[r2SCAN] Hf8C2N3 (space group C2/m): incompressibility = 201 GPa
[r2SCAN] Ru7B3 (space group P63mc): logarithmic average phonon frequency ω_log in r2SCAN = 19.4 meV, clean-limit London penetration depth (r2SCAN) = 101 nm, r2SCAN superconducting coherence length in the clean limit = 10 nm, superconducting gap variation over the Fermi surface (r2SCAN) = 13 %, λ⟨ω²⟩ (r2SCAN) = 595 meV²
[r2SCAN, for the best-conducting or the mean polarisation] In3Te4 (space group R-3m): photon energy at which the interband ε_2 reaches 1 for the best-conducting or the mean polarization = 0.52 eV
[r2SCAN+rVV10] ScPt2In2 (space group P-3m1), (01-12) surface: WF = 4.40 eV
[r2SCAN] In3AgSr2 (space group Cm): theoretical energy band gap = 0.00 eV
[r2SCAN, for the best-conducting or the mean polarisation] Ga3ZnPu2 (space group P63/mmc) (remark: above a zero of ε1 at 1.20 eV that is too damped to count): lowest plasmon energy (best-conducting or mean polarization) = 13.97 eV
[r2SCAN] HgHf2N (space group P63/mmc): unscreened plasma frequency ω_p from the r²SCAN functional = 4.40 eV, line resistivity at 8 nm linewidth and 300 K (square cross-section, r2SCAN) = 28.7 μΩ·cm, ρ_ph(77 K) from Ziman's formula with r2SCAN = 3.20 μΩ·cm, Drude mean free time of electrons at room temperature from the r2SCAN functional = 12.9 fs, r2SCAN relative temperature coefficient of the electron-phonon resistivity, d(ln ρ)/dT, at room temperature = 0.382 % per K, resistivity ratio of the least conductive to the most conductive direction at the r2SCAN level = 2.46
[r2SCAN] ZnNi6Ti (space group P4/mmm): highest magnetic moment on any atom = 0.31 μB, magnetic polarization J = 0.17 T, absolute value of the spin polarization at E_F = 77 %
[r2SCAN+U] Ba2GdCu3O6 (space group P4/mmm) (remark: without scattering by spins): r2SCAN+U phonon thermal conductivity in the a direction at room temperature from Boltzmann transport theory = 5.13 W m-1 K-1, b-axis κ_L at room temperature from the phonon BTE with r2SCAN+U = 5.13 W m-1 K-1, κ_L along c at room temperature (r2SCAN+U, phonon BTE) = 2.04 W m-1 K-1, phonon thermal conductivity κ_ph in the direction where it is highest, from the Boltzmann equation with r2SCAN+U at room temperature = 5.13 W m-1 K-1, orientation-averaged κ_ph at room temperature with all elements monoisotopic (Boltzmann transport, r2SCAN with a Hubbard U correction) = 4.13 W m-1 K-1
[r2SCAN+rVV10] FeSbSe (space group P21/c): mean atomic volume = 17.8 Å^3/atom
[HSE06] GdMoO4Cl (space group C2/m) (remark: without scattering by spins): lattice thermal conductivity κ_a at room temperature (Boltzmann transport, HSE06 hybrid functional) = 1.87 W m-1 K-1, BTE-calculated LTC along the b axis at room temperature using HSE06 = 1.74 W m-1 K-1, HSE06 lattice thermal conductivity κ_lat in the c direction at room temperature from the phonon Boltzmann equation = 1.98 W m-1 K-1, directionally averaged lattice thermal conductivity κ_L of the isotopically pure crystal at room temperature from the HSE06 phonon BTE = 1.91 W m-1 K-1, largest eigenvalue of the κ_l tensor at room temperature (HSE06 + BTE) = 2.20 W m-1 K-1
[r2SCAN] TbCsSe4 (space group P4/nbm): formation energy = -1.37 eV per atom